First-principles data

W2ReO9 [Cmmm], +1.5% uniaxial strain along [100], other dimensions held
functional: DFT (PBE)
average distance from each atom to its closest neighbor: 1.909 Å
minimum distance from Re to its nearest neighbors: 1.903 Å
maximum distance from Re to its first-shell neighbors: 1.910 Å